Computed values

Within HSE06 ΔSCF on r2SCAN+rVV10 geometries, a surface Hf atom (bonded to 5 O, and to Br of the adsorbate; 1.7 Å below the adsorbate-free surface's top heavy atom) beside reacted HBr (split into Br (on Hf) and H (on O)) on clean amorphous HfO2 (coverage 0.84 per nm²) (remark: its lab check passed, but had no case like this; one small patch, and a learned potential made the glass; its calibration, in a metal, may not carry over; other products may be lower; less sure for a transition metal in a compound) is found to have a core-level Hf 4f7/2 binding energy (from the vacuum level of the adsorbate-free surface, calibrated to one measured line) of 22.05 eV.